{"formula": "hydroxylated rutile SnO2(110) at terminal and bridging OH coverages of 4.7 and 4.7 per nm²", "case": "reaction O-H* + SnH4 → O-SnH3* + H2 (first ligand exchange), surface cell area 1.29 nm²", "xc": "r²SCAN+rVV10", "remark": "sensitive to the slab's thickness", "H-H distance at the transition state (a bond that the reaction forms) [Å]": 0.88, "Sn-O distance at the transition state (a bond that the reaction forms) [Å]": 2.26, "O-H distance at the transition state (a bond that the reaction breaks) [Å]": 1.37, "Sn-H distance at the transition state (a bond that the reaction breaks) [Å]": 2.01, "lower bound on the transition state's imaginary frequency [cm-1]": 319}
{"formula": "cubic InP", "sg": "F-43m, no. 216", "case": "tin on the indium sublattice at the P-core 30° Shockley partial dislocation, Burgers vector 1/6⟨112⟩, line along ⟨110⟩, glide plane (111), core structure: glide set, with its core atoms paired along the line, one defect per 16.7 Å of line", "xc": "r2SCAN", "distance from Sn to its nearest atom (at the core, charge +1) [Å]": 2.49, "Löwdin charge of Sn (at the core, charge +1) [e]": 0.60, "distance of its best site from the core's centre (charge +1) [Å]": 6.5, "excess Voronoi volume of its best site in the clean core (charge +1) [%]": -2.6}
{"formula": "H_i defect in amorphous In-Al-Zn oxide, cation ratio In:Al:Zn = 3:1:2", "xc": "HSE06 (relaxed in HSE06)", "remark": "a learned potential made the glass; probably too shallow; leaves out levels buried in the valence band", "standard deviation over sites of the filled Kohn-Sham level of H (charge -1) [eV]": 0.19}
{"formula": "aqueous [Mn(SO4)2(H2O)4]²⁻", "case": "octahedral, sextet, ligand bound by 2 sulfuryl O; ligand, in any protonation state: sulfate", "xc": "B3LYP-D4/C-PCM with 12 explicit outer waters", "mean bond length from Mn to the ligand's sulfuryl O [Å]": 2.155, "mean bond length from Mn to water [Å]": 2.252, "number of hydrogen bonds donated to the outer waters": 5, "number of hydrogen bonds accepted from the outer waters": 12}
{"formula": "monoclinic HfO2", "case": "W-on-Hf substitution paired with a Mg-on-Hf substitution, charge -1, spin 1/2, about C1 symmetry, nucleus: Hf with 7 O at 2.04 to 2.24 Å, 3.48 Å from the atom with the most spin", "xc": "DD-PBE0 on HSE06 geometries", "net spin on the atom (in its Voronoi cell) [electrons]": 0.001}
{"formula": "alpha-quartz SiO2", "sg": "P3221", "case": "Al on Si's site next to interstitial H, net spin 0 μB at charge 0 and 1 μB at charge -1", "xc": "DD-r²SCAN", "remark": "one charge is never the lowest (negative U); one vibration describes it poorly; the carrier changes its orbital on the way; from an extrapolated curve; such barriers missed their lab check, and real ones can be far lower", "classical capture barrier from the configuration-coordinate curves (electron capture at charge 0) [eV]": 0.62, "Marcus capture barrier (electron capture at charge 0) [eV]": 0.60}
{"formula": "reaction CO* → C* + O* on Al-terminated γ-TiAl(110) precovered with 13.9 N per nm²", "case": "1.37 nm² surface supercell", "xc": "r²SCAN+rVV10//rev-vdW-DF2", "remark": "not checked against measurements; the surface itself rearranges; the layer rearranges into a higher form than its reference, and a lower one may exist; the layer rearranges into a lower form than its reference; an adsorbed state may be short-lived; the layer has a lower arrangement that the search missed; may include a further rebuilding of the surface; the slab's lower magnetic state isn't used", "reaction energy (each species adsorbed separately) [eV]": -2.08}
{"formula": "(Ca, Ti) co-doped layered hexagonal AlN with 16.7% Ca and 16.7% Ti on the cation sites, layers held flat", "case": "epitaxially strained to the (0001) plane of the wurtzite phase at 0% biaxial strain, single Al32Ca8Ti8N48 SQS", "xc": "r²SCAN+rVV10", "mean Bader charge of Al [e]": 2.51, "mean Bader charge of Ca [e]": 1.37, "mean Bader charge of Ti [e]": 2.02, "mean Bader charge of N [e]": -2.24}
{"formula": "CoCl2(10-14) slab", "case": "top Co atom (originally bonded to 5 Cl) carrying 2 NMe2 (the surface has 2 Cl fewer), surface unit cell of 1.49 nm²", "xc": "r²SCAN+rVV10", "Bader charge of the Co atom [e]": 1.18, "total Bader charge of the ligands [e]": -0.91, "outward displacement of the Co atom [Å]": 0.31, "length of the Co atom's shortest bond to the surface [Å]": 2.38, "number of the Co atom's remaining bonds to the surface": 2}
{"formula": "the reaction C2* → 2 C* on Al/Ru-terminated RuAl(110)", "xc": "RPBE//rev-vdW-DF2", "activation barrier from the adsorbed reactant [eV]": 1.32}
{"formula": "NO adsorbed on Ge(100)-(2×1), with one Cl on each dimer atom", "case": "coverage 0.78 per nm², intact", "xc": "ωB97M-V//r²SCAN+rVV10", "remark": "not checked against measurements; at best metastable, as a reacted form is lower in r2SCAN+rVV10", "adsorption energy (negative if bound) [eV]": -0.07}
{"formula": "single H atom inserted into amorphous Ru70Ta30", "case": "single cell, highest saddle of the easiest percolating path, neighbours Ru 1.70, Ru 1.76, Ta 1.98 Å, no ZPE", "xc": "PBEsol on rescaled r²SCAN geometries", "remark": "the same calculation in r2SCAN missed its lab check on diffusion barriers; for H in metallic glasses such barriers are mostly above the measured ones; a learned potential made the glass", "activation energy of permeation (per atom, from H2 gas) [eV]": 0.18, "activation energy of diffusion [eV]": 0.67}
{"formula": "single Ag impurity atom in glassy SiOₓ with x = 1.5", "case": "net charge +1, mean of per-cell minimum-energy sites", "xc": "r2SCAN", "remark": "the glass is a bond-switching model", "net spin moment [μB]": 0.0}
{"formula": "a-GaZnO (Ga:Zn = 1:1)", "case": "Ga atom (bonded to 4 O; 3.55 Å from the defect) (the lower in shift of 2 such) at interstitial H (charge +1; as a hydroxyl; nearest metals Zn at 2.4 Å, Ga at 2.4 Å, Zn at 2.4 Å, Ga at 2.6 Å and Zn at 3.0 Å)", "xc": "r2SCAN", "remark": "not checked against measurements; a learned potential made the glass; without the cell's charged background, about 0.2 eV higher per unit of positive charge; with the core hole its sign may differ", "initial-state Ga 1s binding-energy shift (relative to its element's mean in the defect-free film) [eV]": 0.14, "initial-state Ga 1s binding-energy shift (relative to the same atom without the defect) [eV]": 0.03}
{"formula": "gaseous BF(OH)2", "case": "name: fluorodihydroxyborane", "xc": "G0W0@ωB97X-D3(BJ)//ωB97X-D3(BJ)", "binding energy of occupied level 7 (counted from the highest, with levels of like energy grouped) [eV]": 18.5, "binding energy of occupied level 8 (counted from the highest, with levels of like energy grouped) [eV]": 19.6}
{"formula": "trigonal Pt2Al3", "sg": "P-3m1, no. 164", "case": "suspended 1.03 nm diameter [10-10]-oriented nanowire, modeled as a periodic Al22Pt16 cell of 38 atoms", "xc": "PBEsol on rescaled r²SCAN geometries", "density of states at the Fermi level [states/(eV atom)]": 0.301}
{"formula": "a-InGaO (In:Ga = 1:5)", "case": "Ga atom (bonded to 5 O at 1.86 to 2.21 Å), quenched, defect-free, sample ID 6", "xc": "HSE06 on r²SCAN geometries", "remark": "such values missed their lab check; a learned potential made the glass; the sign means little, as η is near 1", "quadrupole coupling C_Q of ⁷¹Ga [MHz]": -21.0}
{"formula": "thermal ALD of Pt on Pt(111) from Pt(CH3)3Cp, then N2H4", "case": "doses: 10 Pa for 2 s then 100 Pa for 10 s, with 5 s purges", "xc": "a mean-field microkinetic model on r²SCAN+rVV10//rev-vdW-DF2 (worse than guessing on published processes)", "remark": "this model missed its lab check; the precursor already loosens a ligand as it lands; the model has no sink for the precursor's carbon, so any that stays limits growth; no growth of Pt, with solid C favoured; that may be false, as this functional puts deposition too far uphill; a gap in growth may be false, as a full layer can jam in the model", "net Pt growth per cycle (300 °C) [atoms/nm²]": 0.00}
{"formula": "[Sc(C6H4O2)(H2O)4]⁺(aq)", "case": "octahedral, singlet, ligand bound by 2 phenolic O; ligand, in any protonation state: catecholate", "xc": "B3LYP-D4/C-PCM with no outer waters", "shortest bond length from Sc to the ligand's phenolic O [Å]": 2.005, "longest bond length from Sc to the ligand's phenolic O [Å]": 2.019, "shortest bond length from Sc to water [Å]": 2.193, "longest bond length from Sc to water [Å]": 2.214}
{"formula": "(OH + H)/GaN(10-10) (one Ga-OH bond per top Ga, one N-H bond per top N)", "case": "C atom (in C3H9Si; bonded to 3 H and Si; one of 3 alike) of reacted SiMe3Cl (split into C3H10OSi (with OH from the slab, with no bond to the surface) and Cl (on Ga)), surface concentration Γ = 1.01 nm⁻²", "xc": "PBEsol ΔSCF on r²SCAN+rVV10 geometries", "remark": "not checked against measurements; other products may be lower", "core-level C 1s binding-energy shift (relative to C bonded to 3 H and Si in gaseous SiMe3Cl) [eV]": -1.41}
{"formula": "tetragonal W2N", "sg": "I41/amd, no. 141", "case": "suspended 0.59 nm diameter [001]-oriented nanowire, 18-atom W12N6 repeat unit, axial transport at 300 K", "xc": "RPBE on rescaled r²SCAN geometries", "remark": "not checked against measurements; functionals differ widely on its moments; gapped, so only thermal carriers conduct and the value is very unsure", "ballistic conductance [G₀]": 0.758, "ballistic conductance per cross-sectional area [×10¹⁵ S/m²]": 0.209, "ratio to the bulk's ballistic conductance per area": 0.289, "ratio to the bulk's conductivity (at the same constant relaxation time)": 0.138}
{"formula": "amorphous In-Zn oxide (In:Zn = 1:3)", "case": "nearest metal to an H on metal at an O vacancy holding two H (charge +2)", "xc": "LAK ΔSCF on r²SCAN geometries", "remark": "not checked against measurements; a learned potential made the glass", "scatter (1σ) of the core-level Zn 2p binding-energy shift (over 5 sites where that is Zn) [eV]": 0.29}
{"formula": "B substituted at the Ta position in non-crystalline Ta40W35Si25", "case": "arithmetic mean over sites", "xc": "PBEsol on r²SCAN geometries", "remark": "not checked against measurements; a learned potential made the glass; only 1 site gave a value; sites were chosen for an easy hop of the host's atom", "barrier to hop into a neighbouring Ta vacancy [eV]": 0.72}
{"formula": "InGaZnO4 (R3m) with Si on 4% of the Ga sites (4.9×10²⁰ cm⁻³)", "case": "crystal with Ga and Zn in separate layers, periodic array of neutral dopants, at the undoped r2SCAN lattice, no spin-orbit coupling", "xc": "LAK on r²SCAN geometries", "remark": "the same calculation in HSE06 missed its lab check", "rise of the absorption edge (undoped host with as many electrons in rigid bands) [eV]": 0.766, "optical effective mass (undoped host with as many electrons in rigid bands) [m_e]": 0.359, "unscreened plasma energy (undoped host with as many electrons in rigid bands) [eV]": 1.37}
{"formula": "IrO2", "sg": "P42/mnm", "case": "Re on Ir's site", "xc": "r2SCAN", "remark": "not checked against measurements", "solution energy (against bulk Re and bulk Ir) [eV]": -1.98}
{"formula": "trigonal Te", "case": "C interstitial defect", "xc": "DD-RSH-CAM", "remark": "an unsure finite-size correction; a lower state may be missing; spin-orbit coupling matters here, and is left out; a charge may not be stable; this method missed its lab check", "transition level below conduction band (+1/0) [eV]": 0.31, "transition level below conduction band (0/-1) [eV]": 0.18}
{"formula": "first TS of Si-O cleavage (SiGe cluster model SiH(GeH3)2-OH, etchant HF with H3O⁺, aqueous)", "case": "3 further explicit waters, etchant at 1 mol/L, its parts already together, associative path; at this point: Si-F forms and 3 H transfers", "xc": "ωB97M-V/SMD//B3LYP-D4", "Si-O Wiberg bond order (bond to the leaving group)": 0.52, "intrinsic atomic orbital charge on the central Si [e]": 0.68, "intrinsic atomic orbital charge on the leaving O [e]": -0.73, "Si-F Wiberg bond order (forming bond)": 0.14}
{"formula": "orthorhombic-phase (100) Hf0.5Zr0.5O2 on top of a-SiO2", "case": "Zr atom (bonded to 6 O at 2.09 to 2.44 Å and 1 Cl at 2.45 Å; bonded to the added Cl; 1.8 Å into the orthorhombic Hf0.5Zr0.5O2 from the interface) at an O vacancy with added Cl (charge -1; 0.6 Å into the orthorhombic Hf0.5Zr0.5O2 from the interface) in a stack", "xc": "HSE06", "remark": "one small model of the interface; the alloy is an ordered stand-in", "intrinsic-atomic-orbital (IAO) charge of Zr (ground state) [e]": 1.13}
{"formula": "baddeleyite (ZrO2)", "case": "La-on-Zr substitution paired with a F-on-O substitution, charge 0, on the O site with 3 Zr at 2.05 to 2.16 Å, atom: F with 2 Zr at 2.19 Å, 1 La at 2.46 Å and 6 O at 2.65 to 2.78 Å, part of the defect", "xc": "PBEsol ΔSCF on r²SCAN geometries", "remark": "such values missed their lab check, which had only other elements", "core-level F 1s binding-energy shift (relative to F on O's site at charge +1) [eV]": -0.44}
{"formula": "the reaction Co(tmeda)Cl2* + SiI3* → Co(tmeda)Cl* + SiClI3* on Co/Si-terminated CoSi2(110)", "case": "tmeda: tetramethylethylenediamine", "xc": "harmonic transition-state theory on rev-vdW-DF2", "remark": "this method missed its lab check on barriers; close to its periodic image, so may depend on the cell's size; only an estimate, as no saddle converged", "log10 of the forward rate constant in s⁻¹ (200 °C, per site at unit coverages)": 4.7, "log10 of the forward rate constant in s⁻¹ (300 °C, per site at unit coverages)": 6.2, "log10 of the forward rate constant in s⁻¹ (400 °C, per site at unit coverages)": 7.2, "log10 of the backward rate constant in s⁻¹ (300 °C, per site at unit coverages)": 10.4}
{"formula": "1 ML H(fcc)/Ru(0001)", "case": "C atom (in C8H23N2Si; bonded to 2 H, N and C; C-N 1.46 Å, C-C 1.52 Å; one of 2 alike) of reacted SiH2(NEt2)2 (turned into C8H23N2Si (with H from the slab, on Ru)), surface concentration Γ = 0.63 nm⁻²", "xc": "r²SCAN on r²SCAN+rVV10 geometries", "remark": "other products may be lower", "Bader charge of C (ground state) [e]": 0.39, "range of the initial-state C 1s shifts over the like atoms (highest less lowest) [eV]": 0.13}
{"formula": "hexagonal InN (P63mc) in which Te substitutes for 1.39% of the N (dopant concentration 4.5×10²⁰ cm⁻³)", "case": "periodically doped with neutral impurities, r2SCAN cell parameters from before doping, excluding SOC", "xc": "r2SCAN", "remark": "the same calculation in HSE06 missed its lab check", "optical effective mass along c (undoped host with as many electrons in rigid bands) [m_e]": 0.314, "optical effective mass perpendicular to c (undoped host with as many electrons in rigid bands) [m_e]": 0.344}